First-principles data

With DFT-PBEsol, we obtain for InAl4As3Sb2 [Imm2] a formation energy of -0.23 eV/atom.
Calculations on the Zr-Co-Li-Ni compound Zr₆Co₆Li₂Ni [Immm] with DFT-PBEsol yield a formation energy of -0.24 eV/atom.
With r2SCAN+SOC, we obtain for LuCuAs₂ (lutetium copper arsenide) [P4/nmm] (remark: doubtful: it includes the strain energy of another functional's geometry) a formation energy of -0.86 eV/atom.
Calculations on Ca6IrAg5 [Cmmm] with r2SCAN+D3(BJ)-ATM yield a formation energy of -0.29 eV/atom.